Calculated properties

AM05 run on trigonal Te [P3221], +1.6% uniaxial strain along [11-20] finished: strain energy per atom = 0.666 meV atom⁻¹, σ (uniaxial, tension positive) = 0.395 GPa
r²SCAN run on In2GaAlSb4 [R3m], -1.5% uniaxial strain along [11-20] finished: strain energy per atom = 1.642 meV atom⁻¹, σ (uniaxial, tension positive) = -1.082 GPa
GGA-PBEsol run on TiSnBa2O6 [Fm-3m, cubic], +1% uniaxial strain along [001] finished: strain energy per atom = 0.893 meV atom⁻¹, σ (uniaxial, tension positive) = 2.307 GPa
GGA-PBEsol run on Ti3ZrO8 [P-4m2, tetragonal], +1.5% uniaxial strain along [110] finished: strain energy per atom = 1.215 meV atom⁻¹, σ (uniaxial, tension positive) = 2.261 GPa